{"compound": "gas-phase protolysis TaH3Cp2 + HCl → TaH2Cp2Cl + H2", "method": "ωB97X-D3(BJ)", "Ta-Cl distance (new bond in the first product) [Å]": 2.49, "Ta-Cl Mayer bond order (new bond in the first product)": 0.84, "Hirshfeld charge on the Ta in the first product [e]": 0.35, "H-H distance (new bond in the second product) [Å]": 0.76, "H-H Mayer bond order (new bond in the second product)": 1.00}